DFT results

Calculations on interstitial H in the Si₃N₄/Si(001) interface region (1.3 Å into the amorphous Si3N4 from interface 2, bonded to 1 N at charge +1, bonded to 1 Si at charge -1) with r2SCAN (remark: one site in one model; one charge is only metastable; its depth differs with its charge; the same calculation in HSE06 missed its lab check) yield a transition level above valence band of Si (+1/-1) of 1.07 eV.